Formula; Symmetry; Case; Theory; Remark; Result
AlZrTaO6; P42nm, tetragonal; neutral Va_O (site 3 of 3), supercell size: 36 atoms; HSEsol; -; "computed widest gap in the density of states around EF 2.719 eV; computed highest occupied to lowest unoccupied eigenvalue gap 1.236 eV"
TiPd7; C2/m, monoclinic; Au_Pd (next to 12 Pd), site fraction 1/28; r2SCAN+rVV10; -; density of states within about 0.4 eV of the Fermi energy 0.762 states/eV per atom
YPtSn(10-10); P-62m, hexagonal; 19.3 Å slab; PBEsol; -; surface energy γ 1.45 J m-2
NaCNS; Pnma, orthorhombic; Cl_S, site fraction 1/8; mBEEF; doubtful: it includes the strain energy of another functional's geometry; energy of substitution 1.28 eV
Y3ScO6; R-3, rhombohedral; Ag_Y, site fraction 1/12; HLE16; -; "computed widest gap in the density of states around EF 4.007 eV; computed highest occupied to lowest unoccupied eigenvalue gap 0.620 eV"
MgCd3Se3Te(11-20); P3m1, trigonal; 4.4 Å slab; MACE-MPA-0 (machine-learned potential); -; surface energy γ 0.21 J m-2
MgZn7Se2Te6; Cm; In substituting for Zn (site 6 of 7), 1 in 14; HSE06; -; energy of substitution 1.40 eV
ordered Rb0.5Li0.5Br; P4/nmm, tetragonal; -; PET-OMat-S (machine-learned potential); -; formation energy from the elements -1.76 eV/atom